Formula  Symmetry  Case  Theory  Result
tetragonal Ba3Sc2S6  I4/mmm, tetragonal  at the lattice parameters of Ba3Lu2S6  hybrid DFT (HSE06)  calculated smallest direct gap 2.175 eV
tetragonal K2MoOBr5  I4mm, tetragonal  -  DFT-LDA  magnetic moment 0.11 μB per atom
orthorhombic PdAu5  Cmmm, orthorhombic  -  SevenNet-l3i5 (machine-learned potential)  lowest optical phonon at the zone centre (negative if imaginary) 63.77 cm⁻¹
tetragonal Cu2ScAlSe4  I-42m, tetragonal  -  DFT (PBEsol)  volume 22.3 Å³ per atom